With DFT (r2SCAN), we obtain for ZrPdSb (space group Pnma) a nearest-neighbour Pd–Sb distance of 2.64 Å and a nearest-neighbour Zr–Sb distance of 2.95 Å.

Calculations on YSc₃Zr₂N₆ (space group C2/m) with DFT (r2SCAN) yield a nearest-neighbour Sc–N distance of 2.22 Å, a nearest-neighbour Zr–N distance of 2.27 Å and a nearest-neighbour Y–N distance of 2.35 Å.

Calculations on wurtzite LiBr with DFT (r2SCAN) yield a nearest-neighbour Li–Br distance of 2.53 Å.

With r²SCAN+rVV10, we obtain for CsPbNpTe₃ (space group P2₁/m) a nearest-neighbour Pb–Te distance of 2.94 Å, a nearest-neighbour Np–Te distance of 3.12 Å and a nearest-neighbour Cs–Te distance of 3.77 Å.

With r²SCAN+rVV10, we obtain for C15H19CuN3O2 (space group P-1) a nearest-neighbour H–C distance of 1.08 Å, a nearest-neighbour N–O distance of 1.27 Å, a nearest-neighbour N–C distance of 1.28 Å, a nearest-neighbour C–O distance of 1.31 Å, a closest C–C contact distance of 1.38 Å and a nearest-neighbour Cu–O distance of 1.91 Å.

Calculations on HfTaMo₄ (space group Cmmm) with DFT (r2SCAN) yield a closest Mo–Mo contact distance of 2.69 Å, a nearest-neighbour Ta–Mo distance of 2.83 Å and a nearest-neighbour Hf–Mo distance of 2.84 Å.

With DFT (r2SCAN), we obtain for SrFe2In3 (space group Cmcm) a nearest-neighbour Fe–In distance of 2.66 Å and a nearest-neighbour Sr–In distance of 3.50 Å.

Calculations on Ba₂Pd₆CuSi (space group C2/m) with DFT (r2SCAN) yield a nearest-neighbour Pd–Si distance of 2.37 Å, a nearest-neighbour Pd–Cu distance of 2.57 Å and a nearest-neighbour Ba–Pd distance of 3.17 Å.

Calculations on LaPtZn₂Ge (space group Imm2) with DFT (r2SCAN) yield a nearest-neighbour Zn–Ge distance of 2.49 Å, a nearest-neighbour Pt–Ge distance of 2.53 Å, a closest Zn–Zn contact distance of 2.53 Å and a nearest-neighbour La–Ge distance of 3.29 Å.

With r²SCAN+U, we obtain for RbFe(HPO₃)₂ (space group P6₃mc) a nearest-neighbour H–P distance of 1.39 Å, a nearest-neighbour P–O distance of 1.52 Å, a nearest-neighbour Fe–O distance of 2.01 Å and a nearest-neighbour Rb–O distance of 3.04 Å.

With r²SCAN+rVV10, we obtain for C₁₆H₁₃BrO₂ (space group P2₁) a nearest-neighbour C–H distance of 1.08 Å, a nearest-neighbour C–O distance of 1.21 Å, a closest C–C contact distance of 1.34 Å and a nearest-neighbour C–Br distance of 1.87 Å.

Calculations on CuMn2O5 (space group C2/c) with r²SCAN+U yield a nearest-neighbour Cu–O distance of 1.79 Å and a nearest-neighbour Mn–O distance of 1.80 Å.